Simulation summary

Mg4IrPdIn2 (space group P-6m2) | HSE12 | density of states within about 0.2 eV of the Fermi energy 0.400 states/eV per atom